Calculations on an O atom (bonded to C; O-C 1.14 Å; one of 2 alike) of intact adsorbed Cr(CO)6 on hydroxylated (-111) surface of monoclinic HfO₂ with 2.3 terminal and 2.3 bridging OH groups per nm² (at a coverage of 0.76/nm²) with PBEsol ΔSCF on r2SCAN+rVV10 geometries (remark: not checked against measurements; a bond of the surface opens; less sure, as electrons probably drifted into a level that the hole pulls down) yield a core-level O 1s binding-energy shift (relative to O bonded to C in gaseous Cr(CO)6) of -1.50 eV.
With LAK ΔSCF on r2SCAN geometries, we obtain for an O atom (neighbours Zn at 1.95 Å (which has 4 O), Zn at 2.01 Å (4 O), Zn at 2.02 Å (4 O), In at 2.28 Å (6 O)) in amorphous indium-zinc oxide (1:3 In:Zn) (defect-free, melt-quenched sample 5) (remark: not checked against measurements; a learned potential made the glass) a core-level O 1s binding-energy shift (relative to its element's mean in the defect-free film) of -0.23 eV.
With HSE06 ΔSCF on r2SCAN geometries, we obtain for a random atom in a-InGaZnO (In:Ga:Zn = 10:1:1) (non-defective) (remark: not checked against measurements; a learned potential made the glass) a core-level O 1s binding-energy shift (relative to its element's mean in the defect-free film, mean over 56 sites) of 0.03 eV, a core-level O 1s binding-energy shift (relative to its element's mean in the defect-free film, lowest of 56 sites) of -0.84 eV, a core-level O 1s binding-energy shift (relative to its element's mean in the defect-free film, highest of 56 sites) of 1.26 eV, a scatter (1σ) of the core-level O 1s binding-energy shift (over 56 sites) of 0.38 eV, a core-level O 1s binding-energy shift (relative to its element's mean in the defect-free film, mean over the 5 sites where it's bonded to 2 In and 1 Ga) of 0.23 eV and a core-level O 1s binding-energy shift (relative to its element's mean in the defect-free film, mean over the 3 sites where it's bonded to 2 In and 1 Zn) of -0.28 eV.
With LAK ΔSCF on r2SCAN geometries, we obtain for an O atom (of a hydroxyl; neighbours Ga at 1.92 Å (which has 5 O), In at 2.12 Å (5 O); H at 0.968 Å; 0.97 Å from the defect) at an O vacancy holding two H (charge +2; as one H on metal and a hydroxyl; the missing O was bonded to 3 Ga; nearest metals Ga at 1.9 Å, Ga at 1.9 Å, Ga at 3.1 Å, Ga at 3.8 Å and Ga at 3.9 Å) in amorphous indium-gallium oxide (1:5 In:Ga) (remark: a learned potential made the glass; without the cell's charged background, about 0.2 eV higher per unit of positive charge) a core-level O 1s binding-energy shift (relative to its element's mean in the defect-free film) of 2.09 eV.